[r2SCAN+rVV10] Mo(110) under 1.5% of biaxial compression: d-band centroid of outermost-layer Mo measured from the Fermi level = -0.24 eV